Calculated properties

At the Boltzmann equation in r2SCAN+rVV10, with Hf's mass set to 72.6 level, CdI2-type HfS$_2$ (temperature: 300, mass of: Hf, mass: 72.6) shows a relative coherence contribution to the lattice thermal conductivity at 300 K (BTE, r2SCAN, one element's mass changed) of 0.61 %, a r2SCAN BTE 4ph share of heat-carrying phonon scattering at T = 300 K with mass substitution on one element of 5.4 %, a mean free path Λ$_{50}$ at which the normalized cumulative κ$_{lat}$ reaches 0.5 (r²SCAN BTE, one element's mass modified, T = 300 K) of 86.1 nm, a r2SCAN phonon thermal conductivity in the a direction at 300 K from Boltzmann transport theory with one element's mass artificially altered of 23.77 W/m·K, a r2SCAN lattice thermal conductivity κ$_{lat}$ in the b direction at 300 K from the Boltzmann transport equation with one element's mass altered of 23.77 W/m·K and a κ$_{ph}$ ∥ c (300 K, phonon BTE, DFT-r2SCAN, modified mass for one element) of 3.81 W/m·K. According to Boltzmann equation in r2SCAN, with Cd's mass set to 200.6, BCd$_2$CuSe$_4$ (I$\bar{4}$, no. 82) (temperature: 300, mass of: Cd, mass: 200.6) has a relative coherence contribution to the lattice thermal conductivity at 300 K (BTE, r2SCAN, one element's mass changed) of 2.91 %, a r2SCAN BTE 4ph share of heat-carrying phonon scattering at T = 300 K with mass substitution on one element of 13.9 %, a mean free path Λ$_{50}$ at which the normalized cumulative κ$_{lat}$ reaches 0.5 (r²SCAN BTE, one element's mass modified, T = 300 K) of 121.4 nm, a r2SCAN phonon thermal conductivity in the a direction at 300 K from Boltzmann transport theory with one element's mass artificially altered of 2.66 W/m·K, a r2SCAN lattice thermal conductivity κ$_{lat}$ in the b direction at 300 K from the Boltzmann transport equation with one element's mass altered of 2.66 W/m·K and a κ$_{ph}$ ∥ c (300 K, phonon BTE, DFT-r2SCAN, modified mass for one element) of 2.09 W/m·K.